Calculated properties

ordered IrGa0.2Al0.8 (P4/mmm)
functional: DFT (PBEsol)
frequency of the lowest Γ-point optical mode (negative values denote imaginary frequencies): 55.89 cm-1

GaAl4BAs6 (P3m1)
functional: revPBE0
calculated minimum vertical band gap: 1.618 eV

ordered HgTe0.5S0.5 (P4/mmm)
functional: r2SCAN meta-GGA
frequency of the lowest Γ-point optical mode (negative values denote imaginary frequencies): -31.26 cm-1

VTi2S2Se4 (P3m1)
functional: r2SCAN+D3(BJ)
DOS near EF (about ±0.2 eV): 0.125 states/eV per atom
near-EF spin polarization: 50.53 %
largest atomic spin magnetic moment: 1.191 μ_B

Ba3GeO5 (P-43m)
functional: r2SCAN meta-GGA
formation energy from the elements: -2.71 eV/atom

Sn6SiGe3 (Imm2), at 2 GPa
functional: HSE06 hybrid DFT
atomic volume: 28.6 Å³ per atom

YNi2TaO6 (R3), on the lattice of ScNi2TaO6
functional: r2SCAN meta-GGA
calculated band gap: 2.41 eV

SrCaFeGeO6 (F-43m)
functional: HSE06 hybrid DFT
DOS near EF (about ±0.2 eV): 0.113 states/eV per atom
near-EF spin polarization: 99.95 %
largest atomic spin magnetic moment: 3.713 μ_B